First-principles data

[a learned potential, on a structure that the potential relaxed and DFT didn't] Al3YS6 (P63mc): MLIP-relaxed volume (no DFT relaxation) = 33.88 Å³/atom, ΔEf with both energy and relaxation from an ML potential instead of DFT = -1.543 eV atom⁻¹, ML-potential decomposition energy (negative if stable, structure relaxed by the potential and not by DFT) = 69 meV per atom
[HSE06] ZnLi4TeO6 (C2): volume per atom = 9.3 Å³/atom
[r²SCAN+rVV10] Ba3Si (Cmcm): energy per unit area required to peel a layer from the bulk = 49.3 meV/Å², exfoliation energy without dispersion correction = 41.0 meV/Å²
[r²SCAN+U] TaMn7Sr8Se8O48 (C2): B0 = 114 GPa